Calculated properties

With rev-vdW-DF2, we obtain for In1 O4 V1 in Cmcm, #63 (+2% biaxial strain parallel to (001)) a calculated min. direct gap of 3.178 eV.
With DD-r²SCANH, we obtain for C2H12Ga2N2 in P21/c, #14 a calculated min. direct gap of 7.866 eV.
Calculations on Cd1 N2 Ti1 in I-42d, #122 (lattice fixed to that of ZnTiN2) with DD-RSH-CAM yield a calculated min. direct gap of 4.153 eV.
Calculations on Ba2GeSe2S2 in P21/m with r2SCAN yield a calculated min. direct gap of 2.271 eV.